First-principles data

Task: estimate the r2SCAN result for the 119Sn Mössbauer spectrum of BaAu3Sn [I4mm].
Answer: Sn isomer shift δ (vs. CaSnO$_{3}$ or SnO$_{2}$) 1.89 mm/s, quadrupolar splitting for Sn 0.10 mm/s, EFG V$_{zz}$ (Sn) -1.23 ×10²¹ V/m² and (V$_{xx}$ − V$_{yy}$)/V$_{zz}$ at the Sn site 0.00